Computed values

Formula & Case & Theory & Remark & Result \\
\hline
supported Pt_2 cluster on NH$_2$- and NH-covered β-Si$_3$N$_4$(10$\bar{1}$0) (4.5 and 4.5 per nm², respectively) & lowest flat-lying form & r2SCAN+rVV10 & may include a change of the surface itself; a lower flat form between the capping groups may have been missed & smallest Pt-Pt separation within the cluster 2.37 Å; minimum distance to surface N atoms 2.26 Å; sum of the Bader charges of the cluster atoms -0.24 e; μ$_{spin}$(cluster), Hirshfeld 1.9 Bohr magnetons; cluster–substrate binding energy excluding the relaxation of the detached cluster (positive = bound) 3.16 eV \\
a 4-atom Pt cluster on bare NiAl(110) & lowest heaped or upright form & r2SCAN+rVV10 & - & smallest Pt-Pt separation within the cluster 2.57 Å; minimum distance to surface Al atoms 2.39 Å; sum of the Bader charges of the cluster atoms -3.28 e; μ$_{spin}$(cluster), Hirshfeld 0.4 Bohr magnetons; cluster–substrate binding energy excluding the relaxation of the detached cluster (positive = bound) 11.65 eV \\